r2SCAN gives Hf2Pt9In (P4/mmm) an electronic density of states at the Fermi level N(EF) of 0.35 per eV per atom.

r2SCAN gives ScMo2 (P6_3/mmc) an electronic density of states at the Fermi level N(EF) of 1.07 per eV per atom.

r2SCAN gives Zr3GeP (Cmcm) an electronic density of states at the Fermi level N(EF) of 0.66 per eV per atom.

r2SCAN gives BaSrPdO4 (I4mm) an electronic density of states at the Fermi level N(EF) of 0.26 per eV per atom.

r²SCAN+rVV10 gives Y3CoBi (P2_1/m) an electronic density of states at the Fermi level N(EF) of 0.72 per eV per atom.

r²SCAN+U predicts that Ba2Co4O7Cl (P-1) has an electronic density of states at the Fermi level N(EF) of 0.30 per eV per atom.

r2SCAN predicts that ZrNi2P2 (P-3m1) has an electronic density of states at the Fermi level N(EF) of 0.55 per eV per atom.

r2SCAN gives Sc2Nb3Ge4 (Pnma) an electronic density of states at the Fermi level N(EF) of 0.33 per eV per atom.

r2SCAN gives Tm5Ir3 (P63/mcm) an electronic density of states at the Fermi level N(EF) of 0.48 per eV per atom.

r²SCAN+rVV10 predicts that Sc2HfSb3 (I4/mmm) has an electronic density of states at the Fermi level N(EF) of 0.33 per eV per atom.

r2SCAN predicts that CaAgGe (Pnma) has an electronic density of states at the Fermi level N(EF) of 0.29 per eV per atom.

r2SCAN predicts that YbRhCu (Imma) has an electronic density of states at the Fermi level N(EF) of 1.63 per eV per atom.

r2SCAN predicts that CaAu2Al4Si (P4/nmm) has an electronic density of states at the Fermi level N(EF) of 0.23 per eV per atom.

r2SCAN gives La2Ni2ZnGa3 (Cmmm) an electronic density of states at the Fermi level N(EF) of 0.68 per eV per atom.

r2SCAN gives BaTa5O8 (P4/m) an electronic density of states at the Fermi level N(EF) of 0.13 per eV per atom.

r2SCAN gives Cu3(PF6)F6 (Im-3m) an electronic density of states at the Fermi level N(EF) of 0.52 per eV per atom.